Computed values

Crystal	System	Functional	Remark	Si 2p3/2 XPS binding energy referred to the vacuum level of the surface before adsorption and calibrated to a single measured peak [eV]	ΔEB(Si 2p3/2) relative to the substrate line [eV]
Si(100)-(2×1):H with H–Si–Si–H dimers	surface Si atom (bonded to H and 2 Si, and to O of the adsorbate; 0.1 Å above the adsorbate-free surface's top heavy atom) beside reacted EtCOOH (inserted into a surface Si-Si bond), coverage 0.85 per nm²	PBEsol ΔSCF on r²SCAN+rVV10 geometries	other products may be lower	104.99	1.00